Computed values

methylated amorphous SiO2 with 2.8 Si-CH3/nm² and 1.4 OH/nm² (model of SiOCH), SiH3(NSi2H6) adsorbed, surface cell area 1.45 nm², p = 10 Pa by transition-state theory on rev-vdW-DF2//r2SCAN+rVV10 (remark: not checked against measurements; one patch of a glass that a learned potential made; the slab may have a lower form) => log10 of the equilibrium fractional coverage by the intact molecule, ignoring reactions (250 °C) -8.3
Ru(0001) (clean surface), bis(ethylcyclopentadienyl)ruthenium adsorbed on a full inhibitor layer of CF3COOH (bound by CF3COOH → C2O2F3* + ½ H2; 6.3 per nm²), surface cell area 1.57 nm², p = 10 Pa by transition-state theory on optB88-vdW//r2SCAN+rVV10 (remark: not checked against measurements; with estimated vibrations) => log10 of the equilibrium fractional coverage by the intact molecule, ignoring reactions (250 °C) -4.8
W(110) (clean surface), MoOCl4 adsorbed on a full inhibitor layer of acetylacetone (enol) (bound by Hacac → C5H7O2* + ½ H2; 2.7 per nm²), surface cell area 1.48 nm², p = 10 Pa by transition-state theory on optB88-vdW//r2SCAN+rVV10 (remark: not checked against measurements; each molecule is taken to wait as the bound ion; the adsorbed precursor is ionized, so this holds only at about one per cell; with estimated vibrations) => log10 of the equilibrium fractional coverage by the intact molecule, ignoring reactions (400 °C) -1.0
amorphous Si3N4 with 4.3 NH2 and 4.3 NH per nm², tricarbonyl(trimethylenemethane)ruthenium adsorbed on a full inhibitor layer of butanoic acid (bound by nPrCOOH + NH2* → C4H7O2* + NH3; 4.3 per nm²), 1.16 nm² cell, gas at 10 Pa by transition-state theory on HSE06-D3(BJ)//r2SCAN+rVV10 (remark: not checked against measurements; one patch of a glass that a learned potential made; the slab has a lower form; with estimated vibrations) => log10 of the equilibrium fractional coverage by the intact molecule, ignoring reactions (250 °C) -8.4
non-crystalline HfO2 with 6.7 surface OH groups per square nanometer, methoxo(methyl)bis(methylcyclopentadienyl)hafnium adsorbed on a full inhibitor layer of aniline (bound by aniline + OH* → C6H6N* + H2O; 4.2 per nm²), surface cell area 1.19 nm², p = 10 Pa by transition-state theory on HSE06-D3(BJ)//r2SCAN+rVV10 (remark: not checked against measurements; one patch of a glass that a learned potential made; with estimated vibrations) => log10 of the equilibrium fractional coverage by the intact molecule, ignoring reactions (250 °C) -7.5